Calculated properties

MoP [P-6m2], Ir migration by the vacancy mechanism, on P's site, paired with a vacancy of P by RPBE on r2SCAN geometries (remark: not checked against measurements; an upper bound; activation energies built on it missed their lab check) → barrier to migration parallel to the (001) plane 1.79 eV, upper bound on the migration barrier for three-dimensional diffusion 3.28 eV, highest transition-state energy among the impurity hops, referenced to the ground-state impurity–vacancy complex 1.17 eV
unpassivated clean GaAs(110) surface, reaction Ga(CH3)3(g) → Ga(CH3)2* + CH3* (dissociative adsorption; Ga(CH3)2 goes to the Bi atom and CH3 to the Ga atom) at two bonded surface atoms (bare Ga and bare Bi), 1.35 nm² cell by HSE06-D3(BJ)//r2SCAN+rVV10 (remark: not checked against measurements) → E$_{ads}$ before reaction (negative = bound) -0.73 eV, energy of the product relative to the separated reactants -1.31 eV
bilayer of GaSe-type GaInS2 (S-Ga-In-S from the bottom) on PtSe2 midway between AbC AbbA and AbC BccB stacking, sites lettered from the bottom, anions in capitals, strained to a common lattice by optB86b-vdW (remark: not checked against measurements; sensitive to the choice of valence shells) → energy relative to AbC AbbA stacking 25.00 meV per unit cell, spacing of the atomic planes bounding the van der Waals gap 3.156 angstrom
isolated Sn adatom on Zr(0001) by DFT (PBEsol) → nearest-neighbour distance to Zr at the saddle point for the most facile hop 2.87 angstrom, height above the topmost atom of the clean surface at the saddle point of the lowest-barrier hop 2.17 angstrom, magnitude of the Hirshfeld atomic spin population N↑ − N↓ of the adatom at the easiest hop's saddle point 0.00 Bohr magnetons
alpha-alumina, pair made of a Ga-for-Al substitution and a Zn-for-Al substitution (Ga$_{\mathrm{Al}}$–Zn$_{\mathrm{Al}}$), charge 0, spin 1/2, about C1 symmetry, nucleus: O with 3 Al at 1.88 to 2.02 Å, with the most spin by r2SCAN on HSE06 geometries (remark: HSE06, which gave the structure, may spread the hole too far) → ¹⁷O NQCC -7.70 MHz, net spin within the atom's Voronoi cell 0.463 electrons
reaction Ti(C$_{6}$H$_{6}$)$_{2}$(gas) + 1/2 Si$_{2}$H$_{6}$(gas) ⟶ TiSi(solid) + 2 C$_{6}$H$_{6}$(gas) + 3/2 H$_{2}$(gas) by ωB97M-V with measured sublimation enthalpies and rev-vdW-DF2's formation energy of the solid (remark: this method missed its lab check) → heat of reaction at 298 K (ΔH) -2.63 eV
restructured bare β-Si$_{3}$N$_{4}$(0001) surface, one impact of a neutral 50 eV Ar atom, incident along the normal, on a line that passes 0.67 Å from N 0.5 Å below the top and 1.64 Å from Si 0.9 Å below the top, slab at 0 K, depths below the host's highest atom, negative above it by r2SCAN molecular dynamics (remark: one trajectory, not a mean) → depth coordinate of the projectile at time 0.8 fs -2.82 angstrom, depth coordinate of the projectile at time 5 fs -2.17 angstrom, depth coordinate of the projectile at time 9.2 fs -1.52 angstrom, depth coordinate of the projectile at time 13.6 fs -0.88 angstrom, depth coordinate of the projectile at time 18.7 fs -0.24 angstrom, depth coordinate of the projectile at time 24.7 fs 0.37 angstrom
reaction Al(C2H5)(dmap)* → Al(C2H5)* + dmap* on Al/Cu-terminated θ-CuAl2(101), dmap: 1-dimethylamino-2-propoxide by harmonic transition-state theory on RPBE//rev-vdW-DF2 → base-10 logarithm of the forward reaction rate constant in s⁻¹ at 200 °C 1.2, base-10 logarithm of the forward reaction rate constant in s⁻¹ at 300 °C 3.4, base-10 logarithm of the forward reaction rate constant in s⁻¹ at 400 °C 5.0, log10 of the reverse reaction rate per site in s⁻¹ at unit coverages and 300 °C 6.7
alpha-PbO$_{2}$-type polymorph of TiO$_{2}$ with 4 zinc and 8 antimony co-substituted for titanium in every 12 formula units, lowest arrangement found, stress-free by HSE06 on r2SCAN+rVV10 geometries (remark: the same calculation in r2SCAN+rVV10 missed its lab check; these methods wrongly put other TiO2 phases below rutile; the α-PbO2-type cell's phonons weren't tested) → E − E$_{rutile}$ 172.7 meV per formula unit
luzonite-type Ga$_{3}$AlAs$_{4}$, Mo-for-Al substitution (Mo$_{\mathrm{Al}}$), an ordered alloy, with the pure elements as reservoirs by r2SCAN with HSE06 band edges (remark: not checked against measurements) → formation energy ΔE$_{f}$ with the Fermi level at the center of the bandgap 2.94 eV, equilibrium charge state for a mid-gap Fermi level 1 e
bare In0.5Ga0.5As(110), etch step NF3(g) → F (on 1 In) + NF2 (on 1 As) (NF3 breaking its N-F bond), 1.46 nm² cell by transition-state theory on HSE06-D3(BJ)//r2SCAN+rVV10 (remark: not checked against measurements; the alloy is an ordered stand-in) → decadic logarithm of the barrier-crossing frequency per vacant site in s⁻¹ from the gas at 1 Torr and 25 °C -0.9, decadic logarithm of the barrier-crossing frequency per vacant site in s⁻¹ from the gas at 1 Torr and 250 °C 0.6, decadic logarithm of the barrier-crossing frequency per vacant site in s⁻¹ from the gas at 1 Torr and 600 °C 1.6, log10 of the rate constant in s⁻¹ for passage from the adsorbed state through the TS at 25 °C 7.2, log10 of the rate constant in s⁻¹ for passage from the adsorbed state through the TS at 250 °C 9.4
reaction Si3H8* + F* → SiH3SiH2SiH2* + HF* on Ru/Si-terminated CsCl-type RuSi(110) precovered with 12.3 F per nm², 0.97 nm² cell by harmonic transition-state theory on r2SCAN+rVV10//rev-vdW-DF2 (remark: the same calculation in rev-vdW-DF2 missed its lab check on clean surfaces' barriers; the surface itself rearranges; the layer rearranges into a lower form than its reference; an adsorbed state may be short-lived; it may split as it lands; the layer has a lower arrangement that the search missed; the barrier may be too high, as the path starts above the reactants' lowest state; may include a further rebuilding of the surface) → log10 of the forward rate coefficient in s⁻¹ per surface site at 200 °C, for unit coverages of the reactants 1.7, log10 of the forward rate coefficient in s⁻¹ per surface site at 300 °C, for unit coverages of the reactants 3.4, log10 of the forward rate coefficient in s⁻¹ per surface site at 400 °C, for unit coverages of the reactants 4.5
gaseous NiFCl, name: chlorofluoronickel by binary-encounter-Bethe (BEB) theory on Hartree-Fock orbitals with an ωB97M-V threshold (remark: not checked against measurements) → electron collisional ionisation rate coefficient in a Maxwellian plasma with kT_e = 2 eV 6.2e-17 m³/s
adsorbate-free Si(100) with tilted dimers in a p(2×2) arrangement, band of the Si-N stretch of N bonded to two C and Si (mixed with the N-C stretch of CH3 bonded to N; one mode per cell) at the reacting site after the step Hf(NEtMe)4 → Hf(NEtMe)3* + NEtMe*, 1.2 nm² cell by rev-vdW-DF2 (remark: not checked against measurements; the product may have lower forms) → infrared band strength per cell for out-of-plane polarisation 2.8 km/mol
clean (100) surface of MgO, O atom (bonded to C and Si, and to Mg of the surface; one of 4 alike) of intact adsorbed Si(OEt)4, coverage 0.71 per nm² by r2SCAN+rVV10 → O-C bond distance 1.43 angstrom, O-Si bond distance 1.74 angstrom, oxygen–magnesium bond distance to the surface 2.18 angstrom, z − z(top heavy atom of the adsorbate-free surface) 2.2 angstrom
Ru(CO)$_{5}$ on Ru(0001) with 10.1 preadsorbed O atoms per nm², 1.59 nm² cell by rev-vdW-DF2 (remark: an adsorbed state may be short-lived) → d$_{min}$(Ru_ads-Ru_surf) 2.67 angstrom, smallest bond length between C of the adsorbate and Ru of the surface 1.92 angstrom, longest ruthenium-carbon bond length in the adsorbate 2.48 angstrom, longest carbon-oxygen bond length in the adsorbate 1.17 angstrom
protolytic elimination of HBr from SiBr$_{4}$ + H$_{2}$O$_{2}$ to form SiBr$_{3}$OOH in the gas phase by transition-state theory with Eckart tunneling on CCSD(T)//ωB97X-D3(BJ) (remark: the same calculation in ωB97M-V missed its lab check on rates; its basis overbinds saddles with such heavy atoms, so the barrier is probably too low) → base-10 logarithm of the limiting high-pressure rate constant k$_{∞}$ in cm³ molecule⁻¹ s⁻¹ at 100 °C -27.7, base-10 logarithm of the limiting high-pressure rate constant k$_{∞}$ in cm³ molecule⁻¹ s⁻¹ at 200 °C -24.8, base-10 logarithm of the limiting high-pressure rate constant k$_{∞}$ in cm³ molecule⁻¹ s⁻¹ at 300 °C -22.8, base-10 logarithm of the limiting high-pressure rate constant k$_{∞}$ in cm³ molecule⁻¹ s⁻¹ at 400 °C -21.4
supported Mg_4 cluster on bare TaC(100), lowest form found, unreacted with the surface by r2SCAN+rVV10 (remark: this method missed its lab check) → energy gain per atom on clustering of isolated adatoms (positive if clustering is favourable) 0.62 eV, detachment energy of one atom to an isolated adatom 0.94 eV, per-atom energy with the bulk metal as zero -0.08 eV, cluster binding energy per atom with respect to atoms in vacuum (> 0 if bound) 1.89 eV, fragmentation energy into adsorbed clusters of 2 and 2 atoms 1.03 eV
α-cristobalite SiO$_{2}$(101) slab with single (Q3) silanols at a coverage of 4.9 nm⁻², Cr atom (in CrHO3; bonded to 3 O, and to O of the surface) of the adsorbed product of the step O-CrO2Cl* + H2O → O-CrO2(OH)* + HCl (earlier: CrO2Cl2 binds at O-H and loses Cl as HCl), coverage 0.61 per nm² by PBEsol ΔSCF on r2SCAN+rVV10 geometries (remark: its lab check passed, but had no case like this; its calibration, in a metal, may not carry over; the product may have lower forms; less sure, as electrons probably drifted into a level that the hole pulls down; functionals disagree widely; less sure for a transition metal in a compound) → binding energy E$_{b}$ of the chromium 2p3/2 level with respect to the vacuum level of the surface without adsorbates (calibrated to one measured line) 585.22 eV
monoclinic hafnium oxide, pair made of a Zr-for-Hf substitution and a Cu interstitial defect (Zr$_{\mathrm{Hf}}$–Cu$_{\mathrm{i}}$), charge 0, spin 1/2, about C1 symmetry, nucleus: O with 3 Hf at 2.10 to 2.29 Å, 1 Cu at 2.19 Å and 1 Zr at 2.24 Å, 2.24 Å from the atom with the most spin by HSE06 hybrid DFT (remark: this charge is never the stable one) → isotropic part of the ¹⁷O hyperfine tensor -40.8 MHz, axial component of the ¹⁷O hyperfine tensor, (A∥ − A$_{iso}$)/2 -10.0 MHz, ¹⁷O NQCC 1.29 MHz, electric field gradient asymmetry parameter 0.52, net spin within the atom's Voronoi cell 0.071 electrons, integrated s spin density inside the atomic PAW sphere 0.005 electrons
FeCl$_{2}$ (10-14) surface, reaction Fe* + 2 Cl* + CH3CN(g) → Fe vacancy + FeCl2(CH3CN)(g) at a top Fe atom (originally bonded to 5 Cl), 1.50 nm² cell by HSE06-D3(BJ)//r2SCAN+rVV10 (remark: not checked against measurements; includes a rearrangement of the surface; the vacancy's form may be peculiar to r2SCAN+rVV10) → overall reaction energy per atom removed 2.58 eV
gaseous NiPr2, name: diisopropylaminyl radical by G0W0@ωB97X-D3(BJ)//ωB97X-D3(BJ) (remark: not checked against measurements) → binding energy of occupied level 7, counted from the highest, with levels of like energy grouped 12.9 eV, binding energy of occupied level 8, counted from the highest, with levels of like energy grouped 13.8 eV, binding energy of occupied level 9, counted from the highest, with levels of like energy grouped 14.2 eV, binding energy of occupied level 10, counted from the highest, with levels of like energy grouped 14.5 eV, binding energy of occupied level 11, counted from the highest, with levels of like energy grouped 14.9 eV, binding energy of occupied level 12, counted from the highest, with levels of like energy grouped 15.3 eV
Y- and W-codoped o-Hf$_{0.5}$Zr$_{0.5}$O$_{2}$ (Pca2₁), Y at 12.5% and W at 6.25% of the cation sublattice, stress-free, one quasi-random Hf13Zr13Y4W2O64 cell, uniform polarization reversal with oxygen crossing the cation planes, through Pbcm by HSE06 on r2SCAN+rVV10 geometries (remark: not checked against measurements) → polarization reversal barrier 199.6 meV per formula unit
Ir in place of one Mo atom 2.4 Å below the Si-terminated Mo3Si(110) surface by BEEF-vdW on rescaled rev-vdW-DF2 geometries (remark: the same calculation in rev-vdW-DF2 missed its lab check on pure metals) → substitution energy of Ir for Mo relative to bulk Ir and bulk Mo 0.42 eV, segregation energy ΔE$_{seg}$ referenced to a like site 4.1 Å beneath the surface (negative values favour this site) -0.29 eV
hydrolytic cleavage in water of the silicon–fluorine bond on a halogen-etched silicon surface modeled as a Si(SiH$_{3}$)$_{3}$–F cluster, 4 further explicit waters, in pure water, associative path by PBE0-D3(BJ)/SMD//B3LYP-D4 (remark: this method missed its lab check) → Gibbs free energy of activation ΔG‡ at 25 °C for the greatest climb from the reactants or any previously reached minimum 75.1 kJ/mol, base-10 logarithm of the per-bond Eyring rate (s⁻¹) in neat water at 25 °C -0.4
gallium nitride, pair made of a Zn-for-Ga substitution and a Ga vacancy defect (Zn$_{\mathrm{Ga}}$–Vac$_{\mathrm{Ga}}$), charge -1, spin 3/2, about C1 symmetry, nucleus: Zn with 4 N at 1.97 to 2.04 Å, part of the defect, 1.97 Å from the atom with the most spin by HSE06 hybrid DFT → quadrupole coupling constant of ⁶⁷Zn 9.64 MHz, electric field gradient asymmetry parameter 0.13, net spin within the atom's Voronoi cell 0.009 electrons, integrated s spin density inside the atomic PAW sphere -0.005 electrons, spin-up minus spin-down p occupation in the atom's PAW sphere -0.005 electrons, d-projected spin magnetization within the atom's PAW sphere 0.019 electrons
H-terminated Si$_{0.5}$Ge$_{0.5}$(100)-(2×1), one H per dimer atom, with added O at 6.5 nm⁻², recoil ejection of SiHO2 from the surface, kick along the outward normal to the group SiHO2 as a whole with ligands that it shared with its neighbours, which has 1 Si-O, 1 O-Ge and 1 O-Si bonds to the surface and whose Si lies 1.21 Å below the highest atom, 1.22 nm² cell at 0 K, one trajectory after a recoil of 16.16 eV by r2SCAN molecular dynamics → potential energy change ΔV at 85.15 fs along the trajectory 10.32 eV, potential energy change ΔV at 104.65 fs along the trajectory 10.51 eV
methylated silica glass (SiCOH) with equal numbers of methyl groups and Si atoms (simulation cell Si$_{22}$C$_{22}$O$_{33}$H$_{66}$), one Kr atom by r2SCAN on r2SCAN+rVV10 geometries (remark: not checked against measurements; the glass is a bond-switching model; in some cells the gas only turns or shifts at the saddle, or the top is approximate, as no saddle converged, or what the saddle joins is unconfirmed, or the barrier is only a lower bound for its path, or one of the path's saddles is unconfirmed, so the barrier may be too low) → median permeation activation energy E$_{P}$ (5 cells, maximum along the most favorable pathway through the glass, measured from the free gas) 0.58 eV, median diffusion barrier over 5 cells (highest point on the lowest-barrier path through the glass, relative to the lowest-energy site) 0.59 eV
thermal ALD of Ni2Al3 on Al-terminated Ni2Al3(10-11) from Ni(dmap)2, then AlCl3, then H2, doses: 10 Pa for 2 s then 100 Pa for 10 s then 100 Pa for 10 s, with 5 s purges, dmap: 1-dimethylamino-2-propoxide by a mean-field microkinetic model on optB88-vdW//rev-vdW-DF2 (worse than guessing on published processes) (remark: this model missed its lab check; growth from the precursor alone may be false; the precursor already loosens a ligand as it lands; the model has no sink for the precursor's carbon, so any that stays limits growth; saturation is unsure, as dense layers rebuild the surface; no growth of Ni2Al3, with solid Al2O3 favoured; that may be false, as this functional puts deposition too far uphill) → net Al GPC at 100 °C 0.00 atoms/nm², net Ni GPC at 100 °C 0.00 atoms/nm²
antiferroelectric lead zirconate, vanadium-for-Pb substitution, on the 4h site with 8 O neighbours at a mean 2.73 Å by HSE06 hybrid DFT (remark: a further charge may be stable; this method missed its lab check) → max. stable charge state q 3 e, lowest stable charge state -2 e
FE PbTiO$_{3}$ (tetragonal, P4mm, (001) orientation) between the Ni-terminated faces of two NiAl(001) electrodes shorted together, 16 cation planes thick, ending in TiO2 below and PbO above, CsCl-type NiAl strained to fit the film, abrupt single-domain model by LDA on r2SCAN+rVV10 geometries (remark: not checked against measurements; a band edge may be pinned at the Fermi level; carriers spilled into the film in r2SCAN+rVV10, so barriers and fields reflect a pinned band edge, not the interface) → up-minus-down polarization difference in n-type SBH, averaged over both electrodes 0.38 eV
gas-phase dissociative ionization e⁻ + W(CO)4(PMe3) → W(CO)3(PMe3)⁺ + CO + 2 e⁻ by ωB97M-V//ωB97X-D3(BJ) (remark: not checked against measurements; far from the other functionals) → E$_{th}$ (thermochemical, 0 K) 8.70 eV